Simulation summary

According to a mean-field microkinetic model on RPBE//rev-vdW-DF2 (worse than guessing on published processes), thermal ALD of Co on Co(0001) from Co(EtCp)2, then O₂, then CH₃OH (doses: 10 Pa for 2 s then 100 Pa for 10 s then 100 Pa for 10 s, with 5 s purges) (remark: this model missed its lab check; the model has no sink for the precursor's carbon, so any that stays limits growth; saturation is unsure, as dense layers rebuild the surface; no growth of Co, with solid Co3O4 favoured; that may be false, as this functional puts deposition too far uphill) has a net GPC (Co, 100 °C) of 0.00 atoms/nm², a net GPC (Co, 200 °C) of 0.00 atoms/nm², a net GPC (Co, 300 °C) of 0.00 atoms/nm² and a net GPC (Co, 400 °C) of 0.00 atoms/nm².

At the level of a mean-field microkinetic model on optB88-vdW//rev-vdW-DF2 (worse than guessing on published processes), thermal AB-cycle ALD of CoSi₂ (A = CoH(PF₃)₄, B = Si₂H₆) on Co/Si-terminated CoSi₂(110) (doses: 10 Pa for 2 s then 100 Pa for 10 s, with 5 s purges) (remark: this model missed its lab check; growth from the precursor alone may be false; some by-products' volatility is assumed; no growth of CoSi2; that may be false, as this functional puts deposition too far uphill; not yet steady) shows a net GPC (Co, 300 °C) of 0.0086 atoms/nm², a net GPC (Si, 300 °C) of 0.017 atoms/nm², a net GPC (Co, 400 °C) of 0.033 atoms/nm² and a net GPC (Si, 400 °C) of 0.066 atoms/nm².